First-principles data

| formula | space group | case | method | remark | result | expt. |
|---|---|---|---|---|---|---|
| Zn3CdCl8 | R-3m | sheet, 1 layer | GLLB-SC | - | calculated smallest direct gap 7.080 eV | - |
| ordered Cd0.5Zn0.5O | P3m1, no. 156 | (11-20) slab, 6.7 Å slab | PBEsol0 | - | calculated smallest direct gap 2.981 eV | - |
| Sb4Se3Te3 | C2/m | sheet, 1 layer | DFT-PBE | - | calculated band gap 0.65 eV | bulk Sb2Se1.5Te1.5 (alloy): optical gap 0.09 eV (optical properties) |
| Al5GaN6 | P31m, no. 157 | cadmium incorporated on the aluminum sublattice (site 2 of 2), 6.67% Cd substitution | r2SCAN+rVV10 | doubtful | net spin moment of the cell 1 μB | - |
| Al3PAs2 | P3m1, no. 156 | (11-20) slab, 8.0 Å slab | DFT-r2SCAN | - | ionization energy 5.76 eV | - |
| SnPtS2Se2 | - | two-dimensional crystal | DFT-PBE | - | electron effective mass 0.50 electron masses | - |
| GeSi5C6 | P3m1, no. 156 | - | B3LYP | - | calculated widest gap near the Fermi level 3.315 eV; calculated gap between filled and empty levels 3.315 eV | - |
| MgGeN2 | P3m1, no. 156 | (11-20) slab, 4.8 Å slab | PBE+D3 | doubtful: it includes the strain energy of another functional's geometry | surface energy 1.59 J/m² | - |
| rock-salt NiO | - | - | DFT-PBE | not the ground state | spin polarisation near the Fermi level -12.36 %; largest spin moment on one atom 1.450 μB | ordered moment 2 μB (for Ni, bulk) |
| BeZn2SSe2 | P3m1, no. 156 | (11-20) slab, 7.6 Å slab | DFT-PBEsol | - | surface energy 0.32 J/m² | - |
| Ga3AlN2P2 | P3m1 | - | PBE+D3(BJ) | - | density of states within about 0.4 eV of the Fermi level 0.074 states/eV per atom | - |
| LuGe2NbO8 | I-4m2, no. 119 | - | SevenNet-l3i5 (machine-learned potential) | - | shear modulus (Hill average) 76.77 GPa; Young's modulus (Hill average) 202.7 GPa; elastic constant C11 320.7 GPa; elastic constant C12 79.86 GPa; elastic constant C13 125.0 GPa; elastic constant C33 414.5 GPa | - |